Computed values

compound & space group & case & theory & remark & result & observed \\
\hline
Ca$_{2}$F$_{12}$Li$_{2}$NdY(011) surface & P1 & - & r²SCAN & - & E$_{surf}$ 0.76 J m-2 & - \\
ReSc$_{2}$ & Pm & - & r²SCAN & - & crystallographic density D$_{x}$ 7.23 g cm⁻³; E$_{hull}$ (compound itself excluded from the hull) 49 meV per atom; energy of cohesion 5.34 eV per atom; density of states at the Fermi level 0.76 per eV per atom & - \\
Sr2RhSe3F & P21/c & - & r²SCAN & - & magnetic moment 0.00 μB per atom & - \\
AgCrIr$_{2}$ & C2/m & - & r²SCAN & - & computed bandgap energy 0.00 eV & - \\
Bi$_{3}$GaSe$_{6}$ & C2 & - & r2SCAN+rVV10 & - & cell volume per atom 28.6 Å3/atom & - \\
Cl$_{6}$Fe$_{2}$Ni & C2 & - & r2SCAN+U+rVV10 & - & cell volume per atom 21.0 Å3/atom & - \\
C$_{3}$Co$_{2}$FeLu$_{3}$ & P4$_{2}$/mmc & - & r²SCAN & - & cell volume per atom 14.4 Å3/atom & - \\
CMg$_{2}$N$_{4}$Ti & Cm & - & r2SCAN+rVV10 & - & E$_{form}$ -0.89 eV per atom & - \\
As$_{6}$Ge$_{2}$NbTa & C2/m & - & r2SCAN+rVV10 & - & E$_{form}$ -0.32 eV per atom & - \\
AsPdY & Pnma & - & r²SCAN & - & cell volume per atom 19.2 Å3/atom & - \\
AlF$_{7}$Sn & P3$_{1}$21 & - & HSE & - & computed E$_{g}$^dir 7.18 eV & - \\
PbSe$_{3}$Sn & P2$_{1}$/m & - & G0W0@r2SCAN (with r2SCAN's spin-orbit coupling added) & - & computed minimum direct band gap (G0W0+SOC) 0.82 eV; smallest vertical gap minus band gap by single-shot GW including spin-orbit effects 0.01 eV & - \\
B$_{2}$Pd$_{3}$ & Pmn2$_{1}$ & spin-paired calculation & r²SCAN & - & cell volume per atom 12.4 Å3/atom & - \\
HfMnN$_{5}$Ti$_{4}$ & P4/nmm & double counting: fixed, bands: pbesol, kelvin: 600 & PBEsol+DMFT at 600 K with a fixed double counting, paramagnetic & - & paramagnetic DMFT band gap 0.0 eV; DMFT mass renormalization 1.88; Sommerfeld constant per formula unit calculated within DMFT 24.7 mJ/(mol K²); largest long-lived local moment along one axis in paramagnetic DMFT 1.65 Bohr magnetons; largest DMFT instantaneous on-site magnetic moment (z component) 2.60 Bohr magnetons & - \\
BaOZn & P3m1 & - & r²SCAN & - & magnetic moment 0.00 μB per atom & - \\
tantalum dinitride (TaN$_{2}$) & C2/m & - & r²SCAN & the magnetic order is undecided & magnetic moment 0.01 μB per atom & - \\
GaSbSeSi & R3m & - & r2SCAN+rVV10 & - & computed difference between the minimum direct gap and the fundamental band gap of the freestanding monolayer 0.09 eV; monolayer ionization potential 5.19 eV; vacuum potential step across an isolated monolayer 0.08 eV; computed band gap increase from bulk to freestanding monolayer 0.62 eV; areal magnetization of an isolated monolayer 0 μB per nm² & - \\
Ni$_{2}$Ti$_{3}$V & Fd$\bar{3}$m & - & r²SCAN & - & E$_{form}$ -0.24 eV per atom & - \\
Mo4Fe4GeSi3 & Pmn21 & - & GGA-PBEsol & - & crystallographic density D$_{x}$ 8.43 g cm⁻³; E$_{hull}$ (compound itself excluded from the hull) 36 meV per atom; density of states at the Fermi level 0.63 per eV per atom & - \\
manganese orthosilicate (Mn$_{2}$SiO$_{4}$) & I$\bar{4}$2d & - & r²SCAN & - & rigidity modulus 26 GPa; Young's modulus 74 GPa & Mn2SiO4 (olivine, Pnma): shear modulus = 54.6 GPa (single crystal, 298 K, Hill average of single-crystal constants, resonance) \\
GaInO$_{6}$V$_{2}$ & C2/m & - & HSE & - & computed bandgap energy 2.36 eV & - \\
BiNbO$_{5}$Sr & Pnma & - & r²SCAN & - & cell volume per atom 14.2 Å3/atom & - \\
Mn$_{2}$RhTi & P4/mmm & - & r²SCAN & - & E$_{form}$ -0.42 eV per atom & - \\
Al$_{3}$As$_{8}$Ba$_{3}$Fe$_{3}$Li$_{6}$P & Pmmn & - & r²SCAN & - & maximum local moment m$_{max}$ 2.83 Bohr magnetons; spontaneous magnetization 0.00 T; spin polarization ratio at the Fermi energy (absolute value) 0.00 %; ferromagnetic stabilization energy relative to the lowest competing magnetic order -351 meV per magnetic atom & - \\
B$_{2}$Mo$_{2}$O$_{9}$ & C2 & - & r²SCAN & - & E$_{form}$ -2.20 eV per atom & - \\
AgB$_{3}$Zr$_{2}$(0001) surface & R3m & - & r²SCAN & - & E$_{surf}$ 0.83 J m-2 & - \\
Ge2Si & C2 & - & r²SCAN & - & crystallographic density D$_{x}$ 4.40 g cm⁻³; E$_{hull}$ (compound itself excluded from the hull) 7 meV per atom; energy of cohesion 4.13 eV per atom & - \\
AlCo$_{2}$W$_{3}$ & P2$_{1}$/m & - & r²SCAN & the magnetic order is undecided & magnetic moment 0.31 μB per atom & - \\
BrMnN & Pmmn & - & r2SCAN+rVV10 & - & E$_{form}$ -0.57 eV per atom & - \\
Se$_{5}$SnZn$_{3}$ & Pm & - & r2SCAN+rVV10 & - & E$_{form}$ -0.68 eV per atom & - \\
KNbSe2 & Cm & - & r2SCAN+rVV10 & - & crystallographic density D$_{x}$ 5.10 g cm⁻³; E$_{hull}$ (compound itself excluded from the hull) 33 meV per atom; energy of cohesion 4.45 eV per atom & - \\
La2YRhO6 & P21 & - & r²SCAN & - & E$_{form}$ -3.05 eV per atom & - \\